DFT results

Within AM05, a substitutional Bi impurity at the Sn site in antiperovskite OSnSr$_3$ (Pm$\bar{3}$m) (1/7 substitution) (remark: doubtful: it includes the strain energy of another functional's geometry) is found to have an energy of substitution of -0.1 eV.
Within PBEsol, Ag substituting for In (next to 6 In and 6 Nb) in TiNbInC (P-6m2) (1 in 8) is found to have an energy of substitution of 0.9 eV.
Within MACE-MPA-0+D3(BJ) (machine-learned potential), a substitutional I impurity at the Se site (site 1 of 3) in Mo$_2$SSe$_3$ (P3m1) (1/12 substitution) is found to have an energy of substitution of 0.8 eV.
Bi substituting for Ge in Ge3Si3N8 (P-6) (1 in 6) was studied in PBEsol, where its energy of substitution equals 5.1 eV.